Calculated properties

| Formula | System | Theory | Remark | Initial-state ΔBE(O 1s) vs. the O mean in the defect-free film [eV] | Initial-state chemical shift of the O 1s XPS binding energy from the same atom's defect-free value [eV] |
|---|---|---|---|---|---|
| InGaZnO4 (amorphous, quench rate = 270 K/ps) | O atom (bonded to 2 In, 1 Ga and 1 Zn; 2.77 Å from the defect) at an O vacancy (charge 0; the missing O was bonded to 2 In and 1 Zn; nearest metals Zn at 1.7 Å, In at 1.8 Å, In at 2.3 Å, Ga at 3.2 Å and Ga at 3.2 Å) | r²SCAN | not checked against measurements; a learned potential made the glass; with the core hole its sign may differ | 0.01 | 0.08 |